With r2SCAN, we obtain for Au segregated to a substitutional site at the Σ5 (310)[001] STGB in fcc Cu (1 Au/(0.20 nm² GB), tension ⊥ GB, T = 0 K, fixed lateral cell, 40-site bicrystal, min. width 3.6 Å, GB–GB distance 12 Å, ε vs. clean bicrystal length, tension > 0) a normal stress at 0% elongation of -1.3 GPa, a normal stress at 3% elongation of 4.1 GPa, a normal stress at 6% elongation of 8.4 GPa, a normal stress at 9% elongation of 11.8 GPa, a normal stress at 12% elongation of 13.9 GPa and a normal stress at 15% elongation of 15.7 GPa.